Computed values

Crystal  Case  Functional  Remark  Result
β-Si₃N₄(0001) with 6.0 × 10^14 cm⁻² NH₂ and 6.0 × 10^14 cm⁻² NH  etch step (*N)2(*NH)Si(NH2) + HF(g) + NH3(g) → (*N)(*NH)SiF(NH2) + *NH + NH3(g) (HF breaking the Si-N back bond (to *N), with NH3 as the proton's relay), 1.50 nm² slab cell  r²SCAN+rVV10  not checked against measurements; a better way to the gas may need less  desorption energy of the gaseous product 0.31 eV
hydroxylated β-Ga2O3(010), with 5.8 terminal OH and 5.8 bridging OH per nm²  reaction O-SnMe(NMe2)2* + H2O → O-SnMe(NMe2)(OH)* + HNMe2 (co-reactant's ligand exchange; following O-H* + SnMe(NMe2)3 → O-SnMe(NMe2)2* + HNMe2; the grafted Sn is bonded to one O and one OH of the surface), 1.37 nm² cell  HSE06-D3(BJ)//r²SCAN+rVV10  not checked against measurements; includes a rearrangement after desorption  desorption energy of the gaseous product -0.26 eV
TiN(111) capped by a complete NH layer occupying the next N layer's sites  reaction N-H* + ZrCp(NMe2)3 → N-Zr(C5H5)(NMe2)2* + HNMe2 (first ligand exchange), in-plane supercell area 0.93 nm²  RPBE//r²SCAN+rVV10  not checked against measurements; includes a rearrangement after desorption  desorption energy of the gaseous product -1.96 eV
(111) surface of germanium with one H atop every top-layer Ge atom  etch step (*Ge)SiCl3 + Cl(g) → *Ge• + SiCl4(g) (Cl• breaking the last Si-Ge back bond, from the Si side), 1.25 nm² slab cell  rev-vdW-DF2//r²SCAN+rVV10  not checked against measurements; its electronic state is in doubt  desorption energy of the gaseous product 0.26 eV
Rh(111) with a terrace Br density of 4.0 per nm²  etch step *RhBr2 + *Br → RhBr3(g) (the Rh is an adatom, and takes Br from the terrace), 0.99 nm² slab cell  RPBE//r²SCAN+rVV10  not checked against measurements; its electronic state is in doubt; r2SCAN+rVV10's magnetism here may be an artefact; the open-shell product is less sure  desorption energy of the gaseous product 2.73 eV
α-cristobalite SiO2(101) with 4.9 single silanols per nm²  reaction O-Al(NMe2)2* + H2O → O-Al(NMe2)(OH)* + HNMe2 (co-reactant's ligand exchange; following O-H* + Al(NMe2)3 → O-Al(NMe2)2* + HNMe2; the grafted Al is bonded to one O and one OH of the surface), 1.63 nm² cell  HSE06-D3(BJ)//r²SCAN+rVV10 with a ωB97M-V cluster correction  not checked against measurements; includes a rearrangement after desorption; other bonds change too  desorption energy of the gaseous product -0.46 eV
amorphous Al₂O₃ surface with an OH density of 7.2 nm⁻²  etch step *Al + *OH + HI(g) → *Al-I + H2O(g) (HI turning OH into H2O), 1.11 nm² slab cell  rev-vdW-DF2//r²SCAN+rVV10  not checked against measurements; a better way to the gas may need less; one patch of a glass that a learned potential made; other bonds change too; the surface is metastable, as it has a lower form  desorption energy of the gaseous product 0.55 eV
H-terminated Si(100)-(2×1) with one H per dimer atom  reaction Si-H* + AlH3(NMe3) → Si-AlH2(NMe3)* + H2 (ligand exchange on a hydrogen-ended surface), A_cell = 1.18 nm²  r²SCAN+rVV10  not checked against measurements; includes a rearrangement after desorption  desorption energy of the gaseous product -0.09 eV
LiF(100) facet  ligand transfer F* + Hacac → acac* + HF, which hands acac to a top Li atom (originally bonded to 5 F), 1.18 nm² slab cell  RPBE//r²SCAN+rVV10  not checked against measurements; includes a rearrangement after desorption; other bonds change too; the ligand ends on another atom  desorption energy of the gaseous product -0.24 eV
RuAl(110) with 4.0 F per square nanometre adsorbed on its terrace  etch step *RuF3 + *F → RuF4(g) (the Ru is an adatom, and takes F from the terrace), 1.00 nm² slab cell  RPBE//r²SCAN+rVV10  not checked against measurements; a structure isn't fully relaxed; its electronic state is in doubt; r2SCAN+rVV10's magnetism here may be an artefact; the open-shell product is less sure  desorption energy of the gaseous product (from its lowest adsorbed form found) 3.89 eV
WO₃(001) (monoclinic phase, bare surface)  etch step *OH + *OH → *O + H2O(g) (H2O forming from OH and a neighbouring OH; once the site has reacted with 2 HF), 1.08 nm² slab cell  HSE06-D3(BJ)//r²SCAN+rVV10  not checked against measurements; a better way to the gas may need less  desorption energy of the gaseous product 2.02 eV
bixbyite-phase In₂O₃(111) after hydroxylation, with 3.4 μ-OH per nm²  etch step *In + *OH + HBr(g) → *In-Br + H2O(g) (HBr turning OH into H2O), A_cell = 1.78 nm²  rev-vdW-DF2//r²SCAN+rVV10  not checked against measurements; a better way to the gas may need less  desorption energy of the gaseous product 0.90 eV
amorphous Ta₂O₅ surface with an OH density of 4.7 nm⁻²  reaction O-H* + O-TaCl4* → (O)2TaCl3* + HCl (later ligand exchange; following O-H* + TaCl5 → O-TaCl4* + HCl; the grafted Ta is bonded to one O of the surface; one surface proton has also moved), in-plane supercell area 1.27 nm²  rev-vdW-DF2//r²SCAN+rVV10  not checked against measurements; includes a rearrangement after desorption; may be largely strain; one patch of a glass that a learned potential made  desorption energy of the gaseous product 0.03 eV
F/H-terminated AlN(101̄0) (one F per surface Al, one H per surface N)  etch step *AlF + *N + HF(g) + H2O(g) → *AlF-F + *N-H + H2O(g), where F is shared with Al (HF splitting its H-F bond over AlF and N, with H2O as the proton's relay), A_cell = 0.93 nm²  r²SCAN+rVV10  not checked against measurements; a better way to the gas may need less  desorption energy of the gaseous product 0.73 eV
NiAl(110) with 1.1 Br per square nanometre adsorbed on its terrace  etch step *Ni + *Br → NiBr(g) (the Ni is an adatom, and takes Br from the terrace), 0.92 nm² slab cell  rev-vdW-DF2//r²SCAN+rVV10  not checked against measurements; its electronic state is in doubt; the open-shell product is less sure  desorption energy of the gaseous product 3.62 eV
MgCl₂(101̄4) facet  ligand transfer Cl* + Htfac → tfac* + HCl (tfac = trifluoroacetylacetonate), which hands tfac to a top Mg atom (originally bonded to 5 Cl), 1.56 nm² slab cell  HSE06-D3(BJ)//r²SCAN+rVV10  not checked against measurements; includes a rearrangement after desorption  desorption energy of the gaseous product -0.25 eV